DFT results

With DFT-r2SCAN, we obtain for Ta2Nb3C4 (C2/m, No. 12) an atomic volume of 12.2 Å³ per atom.
With DFT-r2SCAN, we obtain for B19 TiPd a theoretical density of 8.25 g cm⁻³, a formation energy with respect to competing phases of 6 meV per atom, a cohesive energy of the solid of 4.94 eV/atom and a DOS at the Fermi level of 0.91 per eV per atom.